Calculated properties

Compound; Symmetry; System; Theory; Remark; Result
single In interstitial in silicon-rich amorphous SiN:H with 13% H content; -; q = 0, average of the lowest-energy sites of the cells; r2SCAN; "not checked against measurements; the glass is a bond-switching model; charge or spin leaves the guest in some cells"; "solution energy (against bulk In) 1.65 eV; solution energy (against a free In atom) -0.74 eV"
CoAl; Pm-3m; C trapped at a vacancy of Co, C next to 1 Co and 4 Al, including the vacancy's formation, C taken from diamond, removed Co referred to the pure element; RPBE on rescaled r2SCAN geometries; "not checked against measurements; run without spin, though r2SCAN would give the crystal moments"; solution energy (without zero-point energy) 3.98 eV